Calculated properties

We ran r²SCAN+rVV10 on HfI4 on H-covered Co(0001) (θ_H = 1 ML, fcc hollows) (coverage 1.19 per nm², intact) and found that its min. nonbonded d(I···Co), I in adsorbate, Co in surface is 4.03 Å and its largest Hf-I bond length change, adsorbed minus free molecule is 0.006 Å.